Within r²SCAN, Nb on Ge's site in diamond-cubic Ge (Fd-3m) (charge +1, Nb relaxed off the site, like an interstitial beside a vacancy) (remark: rough, as its electronic state depends on the k-points) is found to have a distance of the niobium atom from its nominal lattice position of 2.24 Å.